At the SevenNet-l3i5 (machine-learned potential) level, Al6As2PSb3 (P31m) (remark: without LO-TO splitting) shows a highest zone-center phonon of 364 cm⁻¹.
According to PBEsol, tetragonal LiBGeO₄ (#82) (remark: without LO-TO splitting) has a highest zone-center phonon of 922 cm⁻¹.
At the SevenNet-l3i5 (machine-learned potential) level, orthorhombic LuYZrTa (#25) (remark: without LO-TO splitting) shows a highest zone-center phonon of 141 cm⁻¹.
According to MACE-MPA-0 (machine-learned potential), trigonal Hf₃Cr₃C₄ (#156) (remark: without LO-TO splitting) has a highest zone-center phonon of 556 cm⁻¹.